Computed values

Compound	Space group	System	Theory	Remark	Result
niobium tin carbide MAX phase	-	-	DFT (r2SCAN)	not checked against measurements	squared Drude plasma frequency (ħω_p)² along a 36.7 eV²; ħ²ω_p² (Drude, E ∥ c) 17.8 eV²
Ru(C6H6)(chd) adsorbed on Ru(0001) precovered with 2.5 CN per nm²	-	1.59 nm² cell, chd: 1,3-cyclohexadiene	rev-vdW-DF2	-	shortest C–Ru bond length between adsorbate and surface 2.28 Å; longest Ru-C bond length in the adsorbate 2.31 Å; maximum C–C bond distance in the adsorbate 1.54 Å
PN(g) + e⁻ → P⁻(g) + N(g)	-	parent molecule: phosphorus mononitride	PBE0-D3(BJ)//ωB97X-D3(BJ)	not checked against measurements	E$_{th}$ (thermochemical, 0 K) 5.14 eV
bare amorphous InGaZnO4	-	O atom (bonded to C and Si; O-C 1.42 Å, O-Si 1.64 Å) of intact adsorbed Si(OEt)4, coverage 0.86 per nm²	HSE06 ΔSCF on r2SCAN+rVV10 geometries	its lab check passed, but had no case like this; one small patch, and a learned potential made the glass; at best metastable, as a reacted form is lower	O 1s core-electron binding energy (CEBE) from the adsorbate-free substrate's vacuum level on a scale anchored to one measured line 537.62 eV; O 1s relative binding energy (substrate line set to zero) 1.57 eV
a-SiO$_2$ (4.1 OH/nm²)	-	O atom (in a molecule with no bond to the surface; bonded to C; one of 3 alike) of intact adsorbed tricarbonyl(1,3-cyclohexadiene)ruthenium, θ = 0.69 nm⁻²	r2SCAN ΔSCF on r2SCAN+rVV10 geometries	not checked against measurements; one small patch, and a learned potential made the glass; the surface is metastable, as it has a lower form	core-level O 1s binding-energy shift (relative to O bonded to C in gaseous Ru(chd)(CO)3) -0.44 eV; initial-state part of the O 1s shift (relative to O bonded to C in gaseous Ru(chd)(CO)3) 0.36 eV; final-state (screening) part of the O 1s shift (relative to O bonded to C in gaseous Ru(chd)(CO)3) -0.80 eV
α-Al2O3	R-3c	C on O's site, charge 0, spin 1, about C2 symmetry, nucleus: O with 4 Al at 1.86 to 1.95 Å, 2.91 Å from the atom with the most spin, mean of 2 alike	hybrid DFT (HSE06)	-	p-orbital spin population in the atom's PAW sphere 0.009 electrons
ferroelectric orthorhombic hafnium(IV) oxide	-	oxygen-site vacancy, lowest-energy configuration for each charge state	DFT (r2SCAN)	not checked against measurements	ΔV$_{rel}$ (q = +2, E$_F$ = E$_V$) 0.5 Å3; relaxation volume in charge state +2 with the Fermi level at the conduction band minimum 4.1 Å3; gradient of formation energy against tensile biaxial strain, (001) plane, charge +2, p-type limit (E$_F$ at VBM) -72 meV/%; slope of defect formation energy vs. tensile strain, uniaxial stress along [100], charge +2, Fermi level at the valence band edge -22 meV/%
SiCl-covered Mo(111)	-	cell cross-section 1.2 nm^2	rev-vdW-DF2	-	work function Φ at 0.8 nm⁻² 4.71 eV; average QTAIM (Bader) charge per adsorbate at 0.8 nm⁻² -0.56 e; work function Φ at 5.8 nm⁻² 5.26 eV; average QTAIM (Bader) charge per adsorbate at 5.8 nm⁻² -0.51 e; work function Φ at 6.7 nm⁻² 5.27 eV; average QTAIM (Bader) charge per adsorbate at 6.7 nm⁻² -0.45 e